{"compound": "W3Mo3Pt2", "space_group": "P-4m2", "system": "-1.2% biaxial strain in the (001) plane", "method": "EAM (force field)", "volume [Å³ per atom]": 16.8}
{"compound": "N3Cl", "space_group": "Cmc2_1, #36", "method": "HSE06+D3", "mean electron mass [electron masses]": 1.62}
{"compound": "Nb2Ni2Zn3 intermetallic", "space_group": "C2/m, #12", "method": "WC", "density of states within about 0.2 eV of the Fermi level [states/eV per atom]": 0.657}
{"compound": "MnAl intermetallic", "space_group": "Pm-3m, #221", "system": "ε_biax = +0.8% in the (001) plane", "method": "LDA", "density of states within about 0.2 eV of the Fermi level [states/eV per atom]": 1.052, "mean Fermi velocity [10⁵ m/s]": 2.798, "spin polarisation near the Fermi level [%]": -81.89, "largest spin moment on one atom [μB]": 1.676, "energy relative to the unstrained cell [meV/atom]": -0.223, "mean in-plane stress, positive in tension [GPa]": -0.150, "measured": "unstrained MnAl (τ, P4/mmm): ordered moment = 1.94 μB (for Mn)"}